We ran N12-SX on the (101) tetragonal francium cadmium phosphide FrCdP surface (P4/nmm) (t_film = 8.0 Å) and found that its electron affinity is 2.83 eV.
When the (0001) rhombohedral lanthanum lutetium oxide LaLuO₃ surface (R-3) (t_film = 10.2 Å) is calculated with HSE06 hybrid DFT, the electron affinity is 0.70 eV.
When an atomically thin sheet of monoclinic titanium manganese sulfide TiMn₂S₆ (C2/m) (2-layer) is calculated with HSE06 hybrid DFT (remark: doubtful: this k-mesh is coarse for a metal), the electron affinity is 5.35 eV.
We ran HISS on the (010) monoclinic HgCu₂GeS₃Se surface (Cm) (t_film = 11.7 Å) and found that its electron affinity is 4.56 eV.